First-principles data

initially clean Al(111) after adsorption of 14.5 H atoms per nm², reaction 1/2 H2(g) → H(surface), 0.83 nm² surface cell by r2SCAN+rVV10 (remark: this method missed its lab check; a rebuilt layer, which a real surface needn't reach) → mean reaction energy (from zero up to this coverage) 0.07 eV, mean reaction energy (from 10.9 per nm² up to this coverage) 0.06 eV
OH-covered m-ZrO2(-111) with 4.5 nm⁻² bridge-bonded OH, after one-for-one Br-for-OH exchange of 0.8 OH nm⁻², reaction OH(surface) + 1/2 Br2(g) → Br(surface) + 1/2 O2(g) + 1/2 H2(g), 1.33 nm² surface cell by HSE06//r2SCAN+rVV10 (remark: not checked against measurements) → mean reaction energy (from zero up to this coverage) 1.32 eV
initially clean Cu(100) after adsorption of 1.0 I atoms per nm², reaction 1/2 I2(g) → I(surface), 1.01 nm² surface cell by rev-vdW-DF2//r2SCAN+rVV10 (remark: r2SCAN+rVV10 missed its lab check) → mean reaction energy (from zero up to this coverage) -1.88 eV
initially clean Mo(110) after adsorption of 4.8 Br atoms per nm², reaction 1/2 Br2(g) → Br(surface), 0.84 nm² surface cell by RPBE//r2SCAN+rVV10 (remark: r2SCAN+rVV10 missed its lab check) → mean reaction energy (from zero up to this coverage) -2.31 eV, mean reaction energy (from 3.6 per nm² up to this coverage) -2.19 eV
initially clean Ni(111) after adsorption of 1.6 Cl atoms per nm², reaction Cl(g) → Cl(surface), 0.62 nm² surface cell by rev-vdW-DF2//r2SCAN+rVV10 (remark: r2SCAN+rVV10 missed its lab check) → mean reaction energy (from zero up to this coverage) -3.61 eV
rearranged form of amorphous InGaZnO4 with OH, after replacing 1.7 OH per nm² by F, reaction OH(surface) + HF(g) → F(surface) + H2O(g), 1.16 nm² cell by r2SCAN+rVV10 (remark: not checked against measurements; one patch of a glass that a learned potential made) → mean reaction energy (from zero up to this coverage) -0.34 eV, mean reaction energy (from 0.9 per nm² up to this coverage) -0.31 eV
surface formed by adsorbing HCl on bare InP(110) at an areal density of 4.1 nm⁻², reaction HCl(g) → HCl(surface, split or whole), 1.47 nm² surface cell by rev-vdW-DF2//r2SCAN+rVV10 (remark: r2SCAN+rVV10 missed its lab check on metals) → mean reaction energy (from zero up to this coverage) -1.51 eV, mean reaction energy (from 2.0 per nm² up to this coverage) -1.56 eV
anatase TiO2(001) bearing 4.7 terminal OH groups per nm², after uptake of 4.7 HCl per nm², reaction HCl(g) → HCl(surface, split or whole), 1.28 nm² surface cell by r2SCAN+rVV10 (remark: not checked against measurements) → mean reaction energy (from zero up to this coverage) -1.09 eV, mean reaction energy (from 3.1 per nm² up to this coverage) -1.01 eV
initially bare Si(100), with buckled dimers (p(2×2)), after adsorbing 8.5 Cl per nm², reaction Cl(g) → Cl(surface), 1.18 nm² cell by HSE06//r2SCAN+rVV10 (remark: r2SCAN+rVV10 missed its lab check on metals; a rebuilt layer, which a real surface needn't reach) → mean reaction energy (from zero up to this coverage) -3.56 eV
hydroxylated monoclinic HfO2(-111), with 2.3 terminal OH and 2.3 bridging OH per nm², after replacing 0.8 OH per nm² by F, reaction OH(surface) + 1/2 F2(g) → F(surface) + 1/2 O2(g) + 1/2 H2(g), 1.31 nm² cell by RPBE//r2SCAN+rVV10 (remark: not checked against measurements) → mean reaction energy (from zero up to this coverage) -0.99 eV
(0001)-oriented GaN with OH (θ = 0.75) and H2O (θ = 0.25) on separate top Ga atoms, after F-for-OH substitution at an areal density of 1.0 × 10¹⁴ cm⁻², reaction OH(surface) + 1/2 F2(g) → F(surface) + 1/2 O2(g) + 1/2 H2(g), 1.05 nm² surface cell by RPBE//r2SCAN+rVV10 (remark: not checked against measurements; the polar slab has an unscreened field; the starting surface has a lower form) → mean reaction energy (from zero up to this coverage) -0.81 eV
initially bare Ru(0001), after adsorbing 15.9 Cl per nm², reaction Cl(g) → Cl(surface), 0.76 nm² cell by RPBE//r2SCAN+rVV10 (remark: r2SCAN+rVV10 missed its lab check; a rebuilt layer, which a real surface needn't reach) → mean reaction energy (from zero up to this coverage) -2.17 eV
AlN(10-10) + 4.3 H/nm² (adsorbed on the bare surface), reaction H(g) → H(surface), 0.93 nm² surface cell by HSE06//r2SCAN+rVV10 (remark: not checked against measurements) → mean reaction energy (from zero up to this coverage) -3.21 eV
amorphous Si3N4 with NH2 and NH (rearranged, 0.9 NH2/nm² replaced by F), reaction NH2(surface) + HF(g) → F(surface) + NH3(g), 1.16 nm² surface cell by rev-vdW-DF2//r2SCAN+rVV10 (remark: not checked against measurements; its edge-sharing tetrahedra may be unusually reactive; one patch of a glass that a learned potential made) → mean reaction energy (from zero up to this coverage) -1.02 eV
α-cristobalite SiO2(101) with 4.9 single silanols per nm², in which 4.9 OH per nm² have been replaced by Cl, reaction OH(surface) + 1/2 Cl2(g) → Cl(surface) + 1/2 O2(g) + 1/2 H2(g), 1.63 nm² surface cell by r2SCAN+rVV10 (remark: not checked against measurements) → mean reaction energy (from zero up to this coverage) 1.72 eV
initially clean Ir(111) after adsorption of 7.9 Br atoms per nm², reaction 1/2 Br2(g) → Br(surface), 0.76 nm² surface cell by rev-vdW-DF2//r2SCAN+rVV10 (remark: r2SCAN+rVV10 missed its lab check) → mean reaction energy (from zero up to this coverage) -1.49 eV, mean reaction energy (from 5.2 per nm² up to this coverage) -1.05 eV